hybrid DFT (HSE06) gives interstitial indium diffusion in ZrSiO4 (I4_1/amd) (path: the lowest for long-range travel along one line, charge +3) (remark: a rival form or path lies close; not checked against measurements) a pressure derivative of the migration barrier, dE_m/dP of 0.1 Å³, a slope of migration energy vs. tensile biaxial strain in the (001) plane of -244 meV/% and a slope of the hopping barrier versus tensile strain for uniaxial loading along [100] of -117 meV/%.
DFT (r2SCAN) predicts that migration of the F_O–V_O pair in wurtzite BeO (P6_3mc) (path: the lowest for long-range travel within one plane, charge +1) (remark: a rival form or path lies close; not checked against measurements) has a pressure derivative of the migration barrier, dE_m/dP of 4.2 Å³, a slope of migration energy vs. tensile biaxial strain in the (001) plane of -114 meV/%, a (∂Em/∂ε)_min over orientations, uniaxial stress along [100], tension positive of -63 meV/% and an upper limit over orientations of the slope of hopping barrier versus tensile strain, uniaxial loading along [100] of -4 meV/%.
hybrid DFT (HSE06) gives interstitial hafnium diffusion in theta-Al2O3 (path: the lowest for long-range travel along one line, charge +2) (remark: depends on the cell's size; a rival form or path lies close; not checked against measurements) a pressure derivative of the migration barrier, dE_m/dP of -6.7 Å³, a slope of migration energy vs. tensile biaxial strain in the (001) plane of -45 meV/% and a slope of the hopping barrier versus tensile strain for uniaxial loading along [100] of -105 meV/%.
DFT-PBEsol gives vacancy-mediated vanadium diffusion on the nickel sublattice in Ni (path: the lowest for long-range travel) (remark: the same calculation in RPBE missed its lab check) a pressure derivative of the migration barrier, dE_m/dP of 1.7 Å³, a dE_m/dε for in-plane biaxial strain, (111) plane (ε > 0 in tension, min. over orientations) of -37 meV/%, a highest slope of migration energy vs. tensile biaxial strain in the (111) plane among hop orientations of -30 meV/%, a (∂Em/∂ε)_min over orientations, uniaxial stress along [100], tension positive of -87 meV/% and an upper limit over orientations of the slope of hopping barrier versus tensile strain, uniaxial loading along [100] of 40 meV/%.
DFT-PBEsol predicts that interstitial beryllium diffusion in cubic Y2O3 (Ia-3) (path: the lowest for long-range travel, charge +2) (remark: a rival form or path lies close; not checked against measurements) has a pressure derivative of the migration barrier, dE_m/dP of -5.9 Å³, a dE_m/dε for in-plane biaxial strain, (001) plane (ε > 0 in tension, min. over orientations) of -25 meV/%, a highest slope of migration energy vs. tensile biaxial strain in the (001) plane among hop orientations of 106 meV/%, a (∂Em/∂ε)_min over orientations, uniaxial stress along [110], tension positive of -18 meV/% and an upper limit over orientations of the slope of hopping barrier versus tensile strain, uniaxial loading along [110] of 93 meV/%.